DFT results

Ru(0001), with a quarter layer of O in hcp hollows (2×2), surface Ru atom (bonded to O and 9 Ru, and to Cl of the adsorbate; 1.1 Å below the adsorbate-free surface's top heavy atom; one of 2 alike) beside intact adsorbed TaCl5, coverage 0.99 per nm² | r2SCAN+rVV10 | d_Ru-O: 2.02 angstrom | minimum Ru–Ru bond length: 2.58 angstrom | maximum bond distance r_max(Ru–Ru): 2.85 angstrom | distance from surface Ru to the bonded Cl atom of the adsorbate: 2.49 angstrom